Nb5Ir7 in Pmm2 (+2.4% [010] uniaxial strain) was studied in r²SCAN, where its electronic DOS in a window of about ±0.4 eV centered on the Fermi energy equals 0.781 states/eV per atom, its E_strain equals 9.307 meV atom⁻¹ and its σ (uniaxial, tension positive) equals 8.094 GPa.

HfFe4Cu in F-43m was studied in PET-OMat-S (machine-learned potential), where its lowest zone-center optical phonon frequency (negative if imaginary) equals 138.1 1/cm.

In2TeS in Ima2 (+2.4% biaxial strain in the (001) plane, other dimensions held) was studied in r²SCAN, where its calculated band gap E_g equals 0.40 eV.

Within r²SCAN, In2Ge2O5 in P-3m1 is found to have a CBM effective mass of 0.21 m₀.

MgIn2SiN4 in I-42m was studied in DSH, where its calculated minimum direct band gap equals 2.889 eV.

InTe2 in P-3m1 ((10-10) biaxial strain, ε = +1%) was studied in DFT-LDA, where its average volume per atom equals 28.9 Å^3/atom.

Ta4Rh5P5 in I-4 (at 4 GPa) was studied in HSE, where its CBM effective mass equals 0.50 m₀.

Ag2CaGe in Fm-3m was studied in HSE, where its single-crystal elastic constant C44 equals 19.68 GPa and its Poisson's ratio (Hill) equals 0.449.

Within GGA-PBEsol, Sn7Ge5Pb2 in Cm is found to have an average volume per atom of 31.0 Å^3/atom.

Within SevenNet-l3i5 (machine-learned potential), LaPtSbO6 in P312 ((10-10) biaxial strain, ε = -2.4%) is found to have an average volume per atom of 14.0 Å^3/atom.

Within r²SCAN, AuSbAs in P213 is found to have a crystal density of 9.544 g/cc, a mean distance to the closest neighbouring atom of 2.652 Å, a length of lattice vector a of 6.495 Å and a Sb-site bond length averaged over the 4 nearest neighbours of 2.743 Å.

Within r²SCAN, LaNiSi in I41md is found to have an average volume per atom of 20.4 Å^3/atom.